La4TiNb4O15 (R-3c) by r2SCAN meta-GGA => enthalpy of formation -3.21 eV per atom